Simulation summary

DFT-PBEsol predicts that interstitial F at the Σ3 (111)[1-10] symmetric tilt grain boundary in CsCl-type RuAl (one solute atom per 0.62 nm²) (remark: not checked against measurements) has an interstitial segregation energy from bulk RuAl at the lowest-energy segregation site (negative if exothermic) of -2.63 eV.